Computed values

| crystal | space group | case | method | remark | result | experiment |
|---|---|---|---|---|---|---|
| InAlN2 | P3m1, #156 | - | HSE06 | - | computed Eg 1.97 eV | Al0.5In0.5N (alloy, wurtzite, P63mc): optical gap 2.56 eV (film, sputtered on sapphire, degenerate n-type 10^20-10^21 cm-3, Burstein-Moss shifted) |
| lithium peroxide | P-62m, #189 | - | PBE | - | static k value 9.6 | - |
| BaSrSn6 | Fm-3m, #225 | - | PET-MAD-S 1.6 (machine-learned potential) | - | polycrystalline shear modulus in the Voigt-Reuss-Hill approximation 19.16 GPa; Young's modulus (Voigt–Reuss–Hill average) 49.72 GPa; c11 58.79 GPa; c12 32.04 GPa; c44 24.37 GPa; Poisson's ratio from the Hill-averaged bulk and shear moduli 0.298 | - |
| FeCoB | Ima2, #46 | - | MACE-MPA-0 (machine-learned potential) | - | bulk modulus 239 GPa | - |
| W5Mo3 | P2, #3 | - | SevenNet-0 (machine-learned potential) | - | wavenumber of the lowest-lying optical phonon at the Brillouin zone centre (negative if imaginary) 57.94 cm⁻¹ | - |
| Cd2SSe | P4/mmm | - | PW91 | doubtful | DOS near EF (about ±0.2 eV) 0.095 states/eV per atom | - |
| BaSrNI | R3m, #160 | - | PET-OMAD-S (machine-learned potential) | without LO-TO splitting | top zone-centre optical mode 325 cm⁻¹ | - |
| Pb2RuTiO6 | I4/m, #87 | - | MACE-MPA-0 (machine-learned potential) | - | enthalpy of formation -1.78 eV per atom | - |
| CdHgBe2S4 | P3m1, #156 | - | PBE+D3 | - | computed Eg 1.19 eV | - |
| AgInGa2C2 | P-3m1, #164 | at 3 GPa | PET-OMAD-S (machine-learned potential) | - | V/N 15.2 Å^3/atom | - |
| NbBGe2 | P3m1, #156 | - | PET-OMat-S (machine-learned potential) | - | polycrystalline shear modulus in the Voigt-Reuss-Hill approximation 32.12 GPa; Young's modulus (Voigt–Reuss–Hill average) 85.58 GPa; c11 127.1 GPa; c12 82.22 GPa; c13 37.95 GPa; c33 196.1 GPa | - |
| Zr3Cu4Si2 | P-62m, #189 | on the lattice of Zr3Cu4Ge2 | TPSS | - | DOS near EF (about ±0.2 eV) 0.392 states/eV per atom | - |